Computed values

Crystal & Space group & Case & Functional & Remark & log₁₀ c$_v$ for 50% C trapping at 100 °C (c$_v$ in vacancies per host atom) & log₁₀ c$_v$ for 50% C trapping at 400 °C (c$_v$ in vacancies per host atom) & log₁₀ c$_v$ for 50% C trapping at 800 °C (c$_v$ in vacancies per host atom) \\
\hline
tetragonal Ta$_4$N$_3$ & I4/mmm & carbon trapped by the nitrogen vacancy, the lowest of the inequivalent N sites & r²SCAN+rVV10 on rescaled r²SCAN geometries & not checked against measurements & -9.1 & -5.4 & -3.6 \\